DFT results

Formula & Symmetry & System & Theory & Share of the lattice thermal conductivity that is tunnelling between modes at 300 K by the Boltzmann equation in a learned potential [%] & Share of the heat-carrying phonons' scattering that is by four-phonon collisions at 300 K by the Boltzmann equation in a learned potential [%] & Free path beyond which half of the heat is carried at 300 K by the Boltzmann equation in a learned potential [nm] & Lattice thermal conductivity along a at 300 K by the Boltzmann equation in a learned potential [W/(m K)] & Lattice thermal conductivity along b at 300 K by the Boltzmann equation in a learned potential [W/(m K)] & Lattice thermal conductivity along c at 300 K by the Boltzmann equation in a learned potential [W/(m K)] \\
\hline
La2ZrS5 & Pnma & temperature: 300 & Boltzmann equation in PET-MAD, on a structure that the potential relaxed and DFT didn't & 15.00 & 7.0 & 27.5 & 1.42 & 2.55 & 1.88 \\
KAuAl2Te4 & I4_1/acd & temperature: 300 & Boltzmann equation in PET-MAD, on a structure that the potential relaxed and DFT didn't & 49.56 & 11.4 & 22.5 & 0.31 & 0.31 & 0.42 \\
AlSiSb & Imm2 & temperature: 300 & Boltzmann equation in PET-MAD, on a structure that the potential relaxed and DFT didn't & 0.08 & 13.0 & 630.7 & 49.03 & 39.16 & 41.50 \\
Ni2GeO4 & Fd-3m & temperature: 300 & Boltzmann equation in PET-OMat, on a structure that the potential relaxed and DFT didn't & 1.77 & 3.0 & 114.8 & 29.67 & 29.67 & 29.67 \\
CdIn2GeP4 & I-4 & temperature: 300 & Boltzmann equation in PET-MAD, on a structure that the potential relaxed and DFT didn't & 0.23 & 15.1 & 361.9 & 20.22 & 20.22 & 17.48 \\
LiGaGe2N4 & I-42m & temperature: 300 & Boltzmann equation in PET-MAD, on a structure that the potential relaxed and DFT didn't & 0.41 & 1.7 & 194.6 & 74.41 & 74.41 & 69.38 \\
MgGeB2O6 & R-3 & temperature: 300 & Boltzmann equation in PET-MAD, on a structure that the potential relaxed and DFT didn't & 2.00 & 3.1 & 32.5 & 19.21 & 19.21 & 11.75 \\
Sr4Cu2O7 & P21/c & temperature: 300 & Boltzmann equation in PET-MAD, on a structure that the potential relaxed and DFT didn't & 11.96 & 7.7 & 25.9 & 3.92 & 2.95 & 3.17 \\